Calculated properties

Task: estimate the r2SCAN result for an In atom (bonded to 6 O at 2.10 to 2.29 Å) in amorphous InGaZnO4 (cooled at 3 K/ps) (defect-free, quenched sample 8) (remark: such values missed their lab check, which had only other elements; a learned potential made the glass).
Answer: QCC C_Q for In-115 -261 MHz and quadrupolar asymmetry parameter ηQ 0.31